Calculated properties

crystal; symmetry; method; remark; result
Ni5Ir; Amm2, #38; r2SCAN meta-GGA; -; theoretical band-gap energy (incl. SOC) 0.00 eV
C16H16NO2Ru; P-1, #2; r²SCAN+rVV10; -; "electron DOS effective mass 12 m₀; N_c at 300 K 1e+21 cm⁻³; splitting between the lowest and second-lowest conduction bands 0.40 eV; effective mass (holes) 17 m₀; hole density-of-states effective mass 9.5 m₀; effective density of states at the valence band edge at 300 K 7.4e+20 cm⁻³"
BaCu3Si2; C2/m; r2SCAN meta-GGA; -; "abs. cross section per particle volume (small sphere in water, 400–700 nm) 21 μm²/μm³; abs. cross section per particle volume (small sphere in water, 700–1350 nm) 7.8 μm²/μm³"
Mg6NiO8; Fm-3m, #225; GW (G0W0@r²SCAN); -; "theoretical direct band gap 4.13 eV; quasiparticle renormalization factor Z at the VBM 0.72; Z factor at the conduction band edge 0.74"
Ca6Bi3P; P21/c; r²SCAN+rVV10; -; "hole effective mass at 17 degrees from the direction perpendicular to the ab plane 0.47 m₀; hole effective mass along the b axis 1.3 m₀; m* of holes at 17° from the a-axis 2.8 m₀"
HfZrC; C2/m, #12; r2SCAN meta-GGA; -; "R(450 nm) 34 %; R(550 nm) 34 %; R(633 nm) 43 %; R(650 nm) 42 %"
La8CoRh3; R-3m, #166; r2SCAN meta-GGA; -; net magnetization 0.13 μB per atom
La6Ir3Ge; P21/m; r2SCAN meta-GGA; -; "ω_p 1.66 eV; rms Fermi velocity ⟨v_F²⟩^(1/2) 2.21 ×10⁵ m/s; figure of merit ρ_0λ 42.6 ×10⁻¹⁶ Ω m²; smallest principal plasma frequency 1.37 eV; highest plasma frequency ω_p in any direction 1.80 eV; ρλ product along the best axis 36.7 ×10⁻¹⁶ Ω m²"
MgMn6Sn6; P6/mmm, #191; r2SCAN meta-GGA; -; "Mg-site V_zz -0.69 ×10²¹ V/m²; electric field gradient asymmetry η at the magnesium nucleus 0.24; magnitude of e²qQ/h at the Mg site 3.34 MHz; highest zero-field quadrupole resonance frequency of the Mg nuclei 0.990 MHz; Mn-site V_zz -4.70 ×10²¹ V/m²; electric field gradient asymmetry η at the manganese nucleus 0.66"
C10H12N2O3S; P-1; r²SCAN+rVV10; -; "Bader partial charge averaged over C sites 0.21 e; Bader partial charge averaged over H sites 0.09 e; Bader partial charge averaged over O sites -1.33 e; Bader partial charge averaged over N sites -1.43 e; Bader partial charge averaged over S sites 3.68 e"
C20H20I3N4O2Re; P-1, #2; r²SCAN+rVV10; -; "Bader partial charge averaged over N sites -1.34 e; Bader partial charge averaged over H sites 0.10 e; Bader partial charge averaged over Re sites 2.43 e; Bader partial charge averaged over C sites 0.18 e; Bader partial charge averaged over O sites -0.98 e; Bader partial charge averaged over I sites -0.25 e"
NdPS4; I41/acd, #142; HSE06 hybrid DFT; 4f levels left out; theoretical direct band gap 3.32 eV
TlHgIrCl6; P312, #149; HSE06 hybrid DFT; -; theoretical E_g 2.85 eV
Rb2CePaTe4; P2/m; r²SCAN+rVV10; -; "μ_0M 0.11 T; Fermi-level spin polarization 99 %"
colusite-type Cu13TiSb3S16; -; r2SCAN meta-GGA; -; volume 18.8 Å³/atom
PbCeV2O8; I-4m2; r2SCAN meta-GGA; -; "shortest V–O distance 1.71 angstrom; shortest Ce–O distance 2.38 angstrom; shortest Pb–O distance 2.47 angstrom"